DFT-r2SCAN predicts that Li3Cu2Ag4Ga3 (space group No. 139) has a rigidity modulus of 32 GPa and a modulus of elasticity in tension of 85 GPa.